First-principles data

Y6WO12 [R-3], -1.5% biaxial strain in the (11-20) plane | PBEsol | lowest optical phonon at the zone centre (negative if imaginary): 108.3 cm⁻¹ | mean electronic relative permittivity: 4.642 | long-wavelength refractive index (mean over directions): 2.155
SrCaNCl [P-6m2] | r²SCAN | lowest optical phonon at the zone centre (negative if imaginary): 50.69 cm⁻¹ | mean electronic relative permittivity: 4.292 | long-wavelength refractive index (mean over directions): 2.072 | birefringence (extraordinary less ordinary index): -0.095
tetragonal Zr2N [I41/amd], +3% isotropic strain within the (001) plane | PET-OMat-S (machine-learned potential) | lowest optical phonon at the zone centre (negative if imaginary): 149.3 cm⁻¹
tetragonal La2ScSnN [P4/mmm] | PBEsol | lowest optical phonon at the zone centre (negative if imaginary): 59.80 cm⁻¹
Cs3RbAu2P2 [Pm], +3% biaxial strain in the (001) plane, other dimensions held | r²SCAN | lowest optical phonon at the zone centre (negative if imaginary): 21.76 cm⁻¹
monoclinic barium orthothiosilicate (Ba2SiS4) [P21/m] | SevenNet-l3i5 (machine-learned potential) | lowest optical phonon at the zone centre (negative if imaginary): 43.51 cm⁻¹
theta-Al2Cu | PBEsol | lowest optical phonon at the zone centre (negative if imaginary): 146.1 cm⁻¹
tetragonal Ti3Ir2Pt [P4/mmm], +1.2% isotropic strain within the (001) plane | PBEsol | lowest optical phonon at the zone centre (negative if imaginary): 63.36 cm⁻¹